First-principles data

formula; case; method; remark; energy to move that O into the electrode [eV]
shorted FeCAP made of (001)-oriented Pca21 ZrO2 and Ir(110) electrodes; 8 cation planes thick, fcc Ir strained to fit the film, abrupt single-domain model, polarization counted from cubic fluorite, polarized from bottom to top, with one O moved from the film's outermost layer into the electrode at the bottom interface, one per 80 Å², neutral cell; LDA on r²SCAN+rVV10 geometries; the same calculation in r2SCAN+rVV10 missed its lab check; 4.37
shorted FeCAP made of (001)-oriented Pca21 Hf0.5Zr0.5O2 and Ru(0001) electrodes; 8 cation planes thick, ordered alloy, hcp Ru strained to fit the film, abrupt single-domain model, polarization counted from cubic fluorite, polarized from bottom to top, with one O moved from the film's outermost layer into the electrode at the top interface, one per 79 Å², neutral cell; r²SCAN+rVV10; "this method missed its lab check; the electrode is strained by up to 5.9%"; 3.67
shorted FeCAP made of (001)-oriented Pca21 HfO2 and Ir(110) electrodes; 8 cation planes thick, fcc Ir strained to fit the film, abrupt single-domain model, polarization counted from cubic fluorite, polarized from bottom to top, with one O moved from the film's outermost layer into the electrode at the top interface, one per 79 Å², neutral cell; RPBE on r²SCAN+rVV10 geometries; "the same calculation in r2SCAN+rVV10 missed its lab check; an electrode reconstructed; the defect may be spread over several sites"; 4.11
shorted FeCAP made of (001)-oriented Pca21 Hf0.5Zr0.5O2 and Cu(111) electrodes; 8 cation planes thick, ordered alloy, fcc Cu strained to fit the film, abrupt single-domain model, polarization counted from cubic fluorite, polarized from bottom to top, with one O moved from the film's outermost layer into the electrode at the bottom interface, one per 79 Å², neutral cell; LDA on r²SCAN+rVV10 geometries; "the same calculation in r2SCAN+rVV10 missed its lab check; the moved atom left the layer that it was put in; includes the electrode's rearranging"; 0.41
a shorted capacitor of polar (Pca21) Hf0.5Zr0.5O2 (001) between Cr(110) electrodes; 8 cation planes thick, ordered alloy, bcc Cr strained to fit the film, abrupt single-domain model, polarization counted from cubic fluorite, polarized from bottom to top, with one O moved from the film's outermost layer into the electrode at the top interface, one per 79 Å², neutral cell; r²SCAN+rVV10; "this method missed its lab check; the electrode is strained by up to 5.4%"; 2.96
(001)-oriented polar orthorhombic Hf0.5Zr0.5O2 (space group Pca2_1) between short-circuited zirconium-terminated ZrB2(0001) electrodes; 8 cation planes thick, ordered alloy, AlB2-type ZrB2 strained to fit the film, abrupt single-domain model, polarization counted from cubic fluorite, polarized from bottom to top, with one O moved from the film's outermost layer into the electrode at the bottom interface, one per 79 Å², neutral cell; PBEsol on r²SCAN+rVV10 geometries; "the same calculation in r2SCAN+rVV10 missed its lab check; the film became distorted at an interface"; 7.62
shorted FeCAP made of (001)-oriented Pca21 HfO2 and Rh(110) electrodes; 8 cation planes thick, fcc Rh strained to fit the film, abrupt single-domain model, polarization counted from cubic fluorite, polarized from bottom to top, with one O moved from the film's outermost layer into the electrode at the top interface, one per 79 Å², neutral cell; LDA on r²SCAN+rVV10 geometries; "the same calculation in r2SCAN+rVV10 missed its lab check; includes a slide or shear of the stack"; 3.68